DFT (r2SCAN) gives a defect pair of a substitutional boron impurity at the gallium site and a substitutional beryllium impurity at the gallium site (B_Ga–Be_Ga) in GaN (charge 0, Cs symmetry, local vibrational mode: the highest of 11, shared by the defect's Be and B) a share of the mode's kinetic energy (on an N 1.66 Å from the defect's B) of 0.03, a share of the mode's kinetic energy (on an N 1.65 Å from the defect's B) of 0.02, a share of the mode's kinetic energy (on an N 1.71 Å from the defect's Be) of 0.02 and an angle of the motion from the c axis (for the defect's Be) of 87 degrees.

DD-PBE0 on HSE06 geometries gives a defect pair of a substitutional chlorine impurity at the oxygen site and a substitutional niobium impurity at the zirconium site (Cl_O–Nb_Zr) in monoclinic ZrO2 [P21/c] (charge +1, spin 1/2, on the O site with 3 Zr at a mean 2.09 Å, about C1 symmetry, nucleus: Zr with 7 O at 2.05 to 2.26 Å, 3.48 Å from the atom with the most spin) (remark: not checked against measurements) a quadrupole coupling eQVzz/h of ⁹¹Zr of -22.2 MHz.

harmonic transition-state theory on RPBE//rev-vdW-DF2 gives scission of surface-bound SiI3CH2CHCH2 into surface-bound CH2CHCH2 and SiI3 on the Co/Si termination of CoSi2(110) a log10 of the forward rate constant in s⁻¹ (200 °C) of 0.4, a log10 of the forward rate constant in s⁻¹ (300 °C) of 2.8, a log10 of the forward rate constant in s⁻¹ (400 °C) of 4.5, a log10 of the backward rate constant in s⁻¹ (300 °C, per site at unit coverages) of -5.4 and a log10 of the reaction probability per collision from the gas (300 °C) of -18.2.

optB88-vdW//rev-vdW-DF2 gives the reaction Ni(acac)2* → Ni(acac)* + acac* on Al/Ni-terminated NiAl(110) precovered with 7.3 CH3 per nm² (1.64 nm² cell, acac: acetylacetonate) (remark: the same calculation in rev-vdW-DF2 missed its lab check on clean surfaces' barriers; the layer rearranges into a higher form than its reference, and a lower one may exist; getting through the layer probably has a higher barrier; DFT didn't follow the whole path) an activation barrier from the adsorbed reactant of 0.30 eV and an energy of the transition state relative to the gas-phase reactant of -0.83 eV.

r²SCAN+rVV10 gives the reaction SiH2CH3* + H* → SiH2* + CH4(g) (elimination from an adsorbed fragment; the group's CH3 leaves with the other site's H) at neighbouring atoms of two dimers in one row (Ge-SiH2CH3 and Ge-H) on H-terminated Ge(001)-(2×1) except at the reaction site (2.56 nm² slab cell) (remark: not checked against measurements; a state with two lone dangling bonds may have a lower, spin-polarized form; other bonds change too; the path's product lies well above the lowest) a reaction energy (to the adsorbed products, before desorption) of 1.38 eV.

r²SCAN+rVV10 predicts that zinc blende Al0.67Sc0.33N with C on 2.08% of the anion sites and O on 2.08% of the anion sites (fully relaxed, single Al32Sc16CN46O SQS) (remark: not checked against measurements) has an energy relative to the wurtzite phase of 111.4 meV per formula unit.

DFT-PBEsol gives diffusion of the pair of substitutional Ti and a vacancy on Si sites along the (011) twin boundary in MnP-type NiSi (remark: not checked against measurements) a segregation energy from the same defect in bulk NiSi (negative if bound) of -0.43 eV.

r²SCAN on HSE06 geometries gives a defect pair of a substitutional chlorine impurity at the carbon site and a substitutional phosphorus impurity at the silicon site (Cl_C–P_Si) in 4H-SiC (4H polytype, charge -1, spin 1/2, on the hexagonal site of C and the quasi-cubic site of Si, about C1 symmetry, nucleus: P with 3 C at 1.80 to 1.81 Å and 3 Si at 2.47 to 2.48 Å, part of the defect, 4.19 Å from the atom with the most spin) (remark: rough, as it's sensitive to the k-mesh; the isotropic part lacks core polarization) an isotropic ³¹P hyperfine coupling a of 1.81 MHz and an axial ³¹P hyperfine coupling b (A∥ = a + 2b) of 1.84 MHz.